Simulation summary

[PBEsol on HSE06 geometries] monoclinic hafnium oxide (P21/c), N(O)–Sc(Hf), charge +1, spin 1/2, on the O site with 3 Hf at a mean 2.08 Å, about C1 symmetry, nucleus: Hf with 7 O at 2.07 to 2.26 Å, 3.1 Å from the atom with the most spin (remark: the isotropic part lacks core polarization): Hf-177 isotropic HFCC = 21.2 MHz, ¹⁷⁷Hf anisotropic hyperfine parameter b (A∥ = a + 2b) = 1.88 MHz
[PBEsol on HSE06 geometries] HZO (Pc), Ti(Hf)–H(i), polar orthorhombic phase, Hf and Zr in alternate (001) planes, charge 0, spin 1/2, about C1 symmetry, nucleus: Hf with 7 O at 2.02 to 2.26 Å, 3.99 Å from the atom with the most spin (remark: hardly checked against measurements for such a metal; the isotropic part lacks core polarization): Hf-177 isotropic HFCC = 1.86 MHz, ¹⁷⁷Hf anisotropic hyperfine parameter b (A∥ = a + 2b) = 0.15 MHz
[HSE06] hafnium silicate (I41/amd), N(O)–Si(Hf), charge 0, spin 1/2, about Cs symmetry, nucleus: Hf with 7 O at 2.11 to 2.25 Å and 1 N at 2.41 Å, 2.41 Å from the atom with the most spin (remark: the isotropic part lacks core polarization): Hf-177 isotropic HFCC = -13.1 MHz, ¹⁷⁷Hf anisotropic hyperfine parameter b (A∥ = a + 2b) = -0.66 MHz